First-principles data

Calculations on the recoil ejection of SiHO from the surface of Si0.5Ge0.5(100)-(2×1), with one H on each dimer atom, then modified (added O: 3.3 per nm²) (kick along the outward normal to the group SiHO as a whole with ligands that it shared with its neighbours, which has 1 Si-Ge, 1 Si-O and 1 O-Si bonds to the surface and whose Si lies 1.36 Å below the highest atom, 1.22 nm² cell at 0 K) with DFT-r2SCAN (remark: Bader's method divides the host's own bonds unreliably) yield a Bader charge of the kicked Si (before the kick) of 2.39 e, a mean Bader charge of the Ge bonded to it (before the kick) of 0.06 e and a mean Bader charge of the Si bonded to it (before the kick) of 2.57 e.